{"compound": "gas-phase electron-impact dissociative ionization Al(OAc) + e⁻ → Al⁺ + OAc + 2e⁻", "method": "B2GP-PLYP-D3(BJ)//ωB97X-D3(BJ)", "remark": "not checked against measurements", "thermochemical threshold energy at 0 K [eV]": 11.19}
{"compound": "gas-phase dissociative attachment (e + ZnF(OH) → OH + ZnF⁻)", "method": "r²SCAN-D4//ωB97X-D3(BJ)", "remark": "not checked against measurements", "thermochemical threshold energy at 0 K [eV]": 2.14}
{"compound": "gas-phase dissociative electron attachment e⁻ + GeMe3(vinyl) → GeMe2(vinyl)⁻ + CH3", "method": "CCSD(T)//ωB97X-D3(BJ)", "remark": "not checked against measurements", "thermochemical threshold energy at 0 K [eV]": 2.04}
{"compound": "pristine W(110)", "system": "C atom (in C2H5O; bonded to 3 H and C) of reacted Si(OEt)4 (split into C6H15O3Si (on W) and C2H5O (on W)), surface coverage 0.88 nm⁻²", "method": "r²SCAN ΔSCF on r²SCAN+rVV10 geometries", "remark": "not checked against measurements; other products may be lower", "core-level C 1s binding-energy shift (relative to C bonded to 3 H and C in gaseous Si(OEt)4, after adding the adsorbate-free surface's work function) [eV]": -0.56, "initial-state part of the C 1s shift (relative to C bonded to 3 H and C in gaseous Si(OEt)4, after adding the adsorbate-free surface's work function) [eV]": 1.33, "final-state (screening) part of the C 1s shift (relative to C bonded to 3 H and C in gaseous Si(OEt)4, after adding the adsorbate-free surface's work function) [eV]": -1.89}
{"compound": "association complex formed by MoO2I2 and AlH3 in the gas phase before they exchange ligands to yield MoH(O)2I and AlH2I", "system": "singlet spin state", "method": "PBE0-D3(BJ)//ωB97X-D3(BJ)", "remark": "not checked against measurements", "enthalpy at 298 K relative to the separated reactants [kJ/mol]": -89.4}
{"compound": "hydroxylated m-HfO2(-111) (2.3 terminal OH/nm², 2.3 bridging OH/nm²)", "system": "reaction Hf(NMe2)4 → Hf(NMe2)3* + NMe2* (with further changes of bonds; Hf(NMe2)4 = tetrakis(dimethylamido)hafnium), 1.31 nm² surface unit cell", "method": "optB88-vdW//r²SCAN+rVV10", "remark": "r2SCAN+rVV10 missed its lab check on barriers", "activation barrier (from the adsorbed state) [eV]": 0.69, "transition-state energy (relative to the separated reactants) [eV]": -2.09}
{"compound": "rutile-phase TiO2 with 1 substitutional Si on the Ti sublattice per 8-formula-unit supercell", "system": "(101) thin film with in-plane lattice fixed to that of RuO2, P-1 structure, axes as in undistorted rutile", "method": "r²SCAN+rVV10", "remark": "not checked against measurements", "lattice constant a [Å]": 4.583, "lattice constant b [Å]": 4.466, "lattice constant c [Å]": 2.926, "volume per formula unit [Å³]": 29.95, "largest deviation of a cell angle from 90° [degrees]": 0.2}
{"compound": "bixbyite diindium trioxide", "system": "substitutional H impurity at the O site, charge state +1, free-carrier scattering neglected, defect concentration 1 × 10²⁰ cm⁻³, T = 300 K, RTA", "method": "HSE06 (partly with r²SCAN force constants) + T-matrix and Boltzmann transport", "remark": "the same calculation in r2SCAN missed its lab check on dopants that give free carriers; the defect's scattering is probably a little low; rough, as an atom is too loosely held to be harmonic", "phonon frequency (below which 50% of the heat is carried) [THz]": 1.2, "phonon mean free path (below which 50% of the heat is carried) [nm]": 140}
{"compound": "Ga2Se3 analogue of monolayer α-In2Se3", "system": "biaxial strain ε = +1%, relaxation started from a polar configuration, tetrahedrally coordinated metal below and octahedrally coordinated metal above", "method": "LDA", "remark": "not checked against measurements", "lattice constant [Å]": 3.773, "thickness between its outer atomic planes [Å]": 6.22, "height of the middle anion above the metals' mean [Å]": 0.380, "out-of-plane 2D polarization (positive upward) [pC/m]": -10.51, "electrostatic potential step (vacuum above minus below) [V]": -1.187, "mean in-plane 2D stress (positive if tensile) [N/m]": 1.27}
{"compound": "the gas-phase reaction Co(CO)2(NO)(thf) → Co(CO)(NO)(thf) + CO", "system": "thf: tetrahydrofuran", "method": "ωB97M-V//PBE0-D3(BJ)", "remark": "this method missed its lab check; the functionals disagree widely; spin-contaminated", "bond dissociation enthalpy at 298 K [kJ/mol]": 91.5, "Gibbs energy of reaction at 298 K and 1 bar [kJ/mol]": 47, "Gibbs energy of reaction at 500 K and 1 bar [kJ/mol]": 16, "Gibbs energy of reaction at 700 K and 1 bar [kJ/mol]": -16}
{"compound": "SrAg2Ge2", "space_group": "I4/mmm", "method": "r²SCAN + Boltzmann transport", "remark": "this method missed its lab check", "phonon-limited resistivity at 373 K (along a) [μΩ cm]": 20.1, "phonon-limited resistivity at 373 K (along c) [μΩ cm]": 11.6, "phonon-limited resistivity at 373 K (averaged over directions) [μΩ cm]": 16.2}
{"compound": "SiH3Br adsorbed on Si-terminated ZrSi2(021) (axes c < a < b)", "method": "rev-vdW-DF2", "shortest bond from adsorbate Si to surface Zr [Å]": 3.24, "shortest bond from adsorbate H to surface Zr [Å]": 2.07, "longest Si-H bond length within the adsorbate [Å]": 1.53, "Si-Br bond length within the adsorbate [Å]": 2.27}
{"compound": "non-crystalline Y2Si2O7", "system": "reaction Si-O + H2O → Si-OH + H-O of one molecule with one Si-O bond, one site selected for a low-lying product, d(Si–O) = 1.7 Å, attacked Si with 4 O neighbors, leaving O with 2 Si and 1 Y, ∠ at O = 128° and 139° from this bond", "method": "rev-vdW-DF2 on r²SCAN+rVV10 geometries", "remark": "not checked against measurements; a learned potential made the glass; other bonds change too; the search is unsure in glasses with a metal", "energy of the molecule beside the bond before it reacts (relative to the free gas and the empty glass) [eV]": -0.09}
{"compound": "amorphous Si3N4, surface groups: 4.3 NH2/nm² + 4.3 NH/nm²", "system": "Mo(CO)6 adsorbed on a full inhibitor layer of HCOOH (bound by HCOOH + NH2* → CHO2* + NH3; 4.3 per nm²), less one molecule per cell,, 1.16 nm² surface unit cell", "method": "transition-state theory on HSE06-D3(BJ)//r²SCAN+rVV10", "remark": "not checked against measurements; one patch of a glass that a learned potential made; the slab has a lower form; with estimated vibrations", "Arrhenius activation energy of molecular desorption (250 °C) [eV]": 0.58, "log10 of the rate constant of molecular desorption in s⁻¹ (150 °C)": 9.4, "log10 of the rate constant of molecular desorption in s⁻¹ (250 °C)": 10.8, "log10 of the rate constant of molecular desorption in s⁻¹ (350 °C)": 11.7}
{"compound": "clean Ge(001)-(2×1) under +1.5% biaxial strain", "system": "reaction Ge2H6(g) → GeH3* + GeH3* (dissociative adsorption; the two halves go to the two atoms of one dimer) at whichever two nearby dimer atoms give the lowest path (bare Ge and bare Ge), surface cell area 2.64 nm²", "method": "HSE06-D3(BJ)//r²SCAN+rVV10", "remark": "not checked against measurements", "adsorption energy before reaction (negative if bound) [eV]": -0.79, "reaction energy (from the separated reactants to the product) [eV]": -2.14}
{"compound": "N2H4* → NH2NH* + H* on Rh(111) already carrying 4.0 × 10¹⁴ NH/cm²", "system": "1.01 nm² surface supercell", "method": "harmonic transition-state theory on RPBE//rev-vdW-DF2", "log10 of the forward rate constant in s⁻¹ (200 °C)": 2.6, "log10 of the forward rate constant in s⁻¹ (300 °C)": 4.3, "log10 of the forward rate constant in s⁻¹ (400 °C)": 5.4, "log10 of the backward rate constant in s⁻¹ (300 °C, per site at unit coverages)": 4.9}